Simulation summary

r²SCAN predicts that RuAsP in Pmn21 has a frequency of the most intense IR-active phonon of 282 cm⁻¹, an integrated IR intensity (strongest peak) of 666 km/mol, a ΣI_IR of 2260 km/mol and a maximum polar-mode LO frequency ωLO of 466 cm⁻¹.

r²SCAN predicts that Ag2HgGeS4 in I-42m has a thermal pressure coefficient along the a axis at 300 K of 0.84 MPa/K, a b-axis thermal pressure coefficient at 300 K of 0.84 MPa/K and a thermal pressure coefficient along the c axis at 300 K of 0.94 MPa/K.